Simulation summary

Formula; Symmetry; System; Functional; Remark; Result
anatase TiO₂; I4₁/amd; V_Ti defect, total magnetic moment 2 μB for q = 0 and 1 μB for q = -1, metastable configuration at q = 0; DD-r2SCAN; "one charge is never the lowest (negative U); from an extrapolated curve; such values missed their lab check"; E_rel (q = 0, from the q = -1 geometry) 1.34 eV
alpha-Al₂O₃; R-3c; Taᵢ defect, total magnetic moment 2 μB for q = -1 and 1 μB for q = -2, metastable configuration at q = -2; r2SCAN meta-GGA; "one charge is never the lowest (negative U); the spin is unsure; such values missed their lab check"; "E_rel (q = -1, from the q = -2 geometry) 1.13 eV; S (q = -1, from the q = -2 geometry) 20; ħΩ (charge -1, -1/-2 configuration coordinate) 45 meV; E_rel (q = -2, from the q = -1 geometry) 1.11 eV; S (q = -2, from the q = -1 geometry) 19; ħΩ (charge -2, -1/-2 configuration coordinate) 46 meV"
beta-Si₃N₄; -; (Oᵢ–Oᵢ) defect complex, total magnetic moment 0 μB for q = -2 and 1 μB for q = -3, metastable configuration at q = -2; HISS; "a lower electronic state was found; one charge is never the lowest (negative U); the pair isn't bound at some charges; such values missed their lab check"; "E_rel (q = -2, from the q = -3 geometry) 3.03 eV; S (q = -2, from the q = -3 geometry) 45; ħΩ (charge -2, -2/-3 configuration coordinate) 64 meV; ħΩ (charge -3, -2/-3 configuration coordinate) 43 meV; spectral width of the emission at T = 0 K (h⁺ capture, initial q = -3) 0.49 eV"
monoclinic HfO₂; -; (W_Hf–Hᵢ) defect complex, total magnetic moment 2 μB for q = -1 and 1 μB for q = -2, metastable configuration at q = -1; DD-r2SCAN; such values missed their lab check; "E_rel (q = -1, from the q = -2 geometry) 1.71 eV; S (q = -1, from the q = -2 geometry) 69; ħΩ (charge -1, -1/-2 configuration coordinate) 22 meV; E_rel (q = -2, from the q = -1 geometry) 1.18 eV; S (q = -2, from the q = -1 geometry) 44; ħΩ (charge -2, -1/-2 configuration coordinate) 22 meV"
4H-SiC; P63mc; vanadium (V, which isn't a vacancy) on Si's site next to a vacancy of C, on the hexagonal site of C and the hexagonal site of Si, net spin 1 μB at charge 0 and 0 μB at charge -1; HSE06 hybrid DFT; "the spin is unsure; a lower electronic state was found; such values missed their lab check"; "E_rel (q = 0, from the q = -1 geometry) 0.57 eV; S (q = 0, from the q = -1 geometry) 13; ħΩ (charge 0, 0/-1 configuration coordinate) 38 meV; E_rel (q = -1, from the q = 0 geometry) 0.66 eV; S (q = -1, from the q = 0 geometry) 13; ħΩ (charge -1, 0/-1 configuration coordinate) 46 meV"
monoclinic ZrO₂; -; C_O defect, 4-fold Zr-coordinated O site, mean distance 2.21 Å, total magnetic moment 0 μB for q = 0 and 1 μB for q = -1, metastable configuration for q = 0; r2SCAN meta-GGA; "one charge is never the lowest (negative U); a lower electronic state was found; from an extrapolated curve; such values missed their lab check"; E_rel (q = -1, from the q = 0 geometry) 3.78 eV
wurtzite GaN; P63mc; Fe on Ga's site next to a vacancy of N, net spin 4 μB at charge +2 and 5 μB at charge +1; HISS; such values missed their lab check; "E_rel (q = +2, from the q = +1 geometry) 1.24 eV; S (q = +2, from the q = +1 geometry) 59; ħΩ (charge +2, +2/+1 configuration coordinate) 19 meV; E_rel (q = +1, from the q = +2 geometry) 1.02 eV; S (q = +1, from the q = +2 geometry) 50; ħΩ (charge +1, +2/+1 configuration coordinate) 18 meV"
monoclinic Ga₂O₃; -; Re_Ga defect, 6-coordinate Ga site, mean Ga–O bond length 2.00 Å, spin-only moments 1 μB (charge +3) and 2 μB (charge +2); DD-r2SCAN; such values missed their lab check; "E_rel (q = +3, from the q = +2 geometry) 1.04 eV; S (q = +3, from the q = +2 geometry) 25; ħΩ (charge +3, +3/+2 configuration coordinate) 36 meV; E_rel (q = +2, from the q = +3 geometry) 1.10 eV; S (q = +2, from the q = +3 geometry) 26; ħΩ (charge +2, +3/+2 configuration coordinate) 36 meV"
Si; -; (Ge_Si–Cᵢ) defect complex, μ_tot(q = +1) = 1 μB, μ_tot(q = 0) = 0 μB; r2SCAN meta-GGA; such values missed their lab check; "E_rel (q = +1, from the q = 0 geometry) 0.08 eV; S (q = +1, from the q = 0 geometry) 2.6; ħΩ (charge +1, +1/0 configuration coordinate) 31 meV; E_rel (q = 0, from the q = +1 geometry) 0.09 eV; S (q = 0, from the q = +1 geometry) 2.6; ħΩ (charge 0, +1/0 configuration coordinate) 33 meV"
HfZrO₄; Pc; C_O defect, O site, 1 Hf + 2 Zr neighbours at a mean 2.11 Å, net moment 0 μB at charge 0 and 1 μB at charge -1, metastable form at charge -1; HSE06 hybrid DFT; "one charge is never the lowest (negative U); a lower electronic state was found; such values missed their lab check"; E_rel (q = 0, from the q = -1 geometry) 1.51 eV
AlN; -; (Ge_Al–V_N) defect complex, total magnetic moment 1 μB for q = -1 and 0 μB for q = -2, metastable configuration at q = -2; DD-r2SCAN; "one charge is never the lowest (negative U); a lower electronic state was found; such values missed their lab check"; "E_rel (q = -1, from the q = -2 geometry) 1.12 eV; S (q = -1, from the q = -2 geometry) 28; ħΩ (charge -1, -1/-2 configuration coordinate) 35 meV; E_rel (q = -2, from the q = -1 geometry) 0.87 eV; S (q = -2, from the q = -1 geometry) 25; ħΩ (charge -2, -1/-2 configuration coordinate) 29 meV"